Simulation summary

Q: What does PBEsol ΔSCF on r2SCAN+rVV10 geometries give for a C atom (in C11H10Co2O5; bonded to O and Co) of the adsorbed product of the step CCTBA → CO* + C11H10Co2O5* (CCTBA dissociates at its Co-C bond) on clean Cu(111) surface (1.14 nm⁻² coverage) (remark: not checked against measurements; the product may have lower forms)?
A: The core-level C 1s binding-energy shift (relative to C bonded to O and Co in gaseous CCTBA, a mean over 6 such atoms, after adding the adsorbate-free surface's work function) is -1.75 eV.

Task: estimate the PBEsol ΔSCF on r2SCAN+rVV10 geometries result for a C atom (in a molecule with no bond to the surface; bonded to 3 H and N; one of 2 alike) of intact adsorbed Me2NNH2 on hydroxylated α-cristobalite SiO$_{2}$(101) (single silanols, 4.9 OH/nm²) (0.61 nm⁻² coverage) (remark: not checked against measurements).
Answer: core-level C 1s binding-energy shift (relative to C bonded to 3 H and N in gaseous Me2NNH2, a mean over 2 such atoms) 0.52 eV

Task: estimate the HSE06 ΔSCF on r2SCAN+rVV10 geometries result for a C atom (bonded to 3 H and Al, and to Hf of the surface) of intact adsorbed AlMe2(OiPr) on ($\bar{1}$11)-oriented monoclinic HfO$_{2}$ after surface hydroxylation (2.3 × 10¹⁴ terminal and 2.3 × 10¹⁴ bridging OH groups/cm²) (0.76 nm⁻² coverage) (remark: not checked against measurements).
Answer: core-level C 1s binding-energy shift (relative to C bonded to 3 H and Al in gaseous AlMe2(OiPr), 1.95 Å from its heavy neighbour) -1.50 eV

Q: What does r2SCAN ΔSCF on HSE06 geometries give for a C atom (bonded to 2 H at 1.09 to 1.10 Å and 2 Si at 1.91 to 1.97 Å; bonded to the added H; 1.3 Å into the amorphous SiO2 from the interface at the Si face (0001) of 4H-SiC) at interstitial H (charge -1; 1.5 Å into the amorphous SiO2 from the interface at the Si face (0001) of 4H-SiC) in a stack of SiO$_{2}$/4H-SiC structure (polar faces) after nitridation (remark: atoms' shifts narrowly missed their lab check; one small model of the interface; includes a wider rearrangement of the stack; atoms move off their sites; includes this model's interface dipole)?
A: The C 1s binding energy shift with respect to the average in the interior of defect-free 4H-SiC is -0.17 eV.